Calculated properties

MACE-MPA-0 (machine-learned potential) predicts that CoPt$_2$Cu$_2$ (space group P$\bar{3}$m1) (remark: without LO-TO splitting) has a highest Γ-point phonon frequency of 231 cm-1.
PET-OMat-S (machine-learned potential) gives ZrPdHg$_2$ (space group P4/mmm) (remark: without LO-TO splitting) a highest Γ-point phonon frequency of 151 cm-1.
PBEsol predicts that NaAlSi (space group P4/nmm) (+2% (001) biaxial strain, out-of-plane dimension fixed) (remark: without LO-TO splitting) has a highest Γ-point phonon frequency of 382 cm-1.
PBEsol predicts that Y$_3$AlO$_6$ (space group R3) (under 6 GPa) (remark: without LO-TO splitting) has a highest Γ-point phonon frequency of 681 cm-1.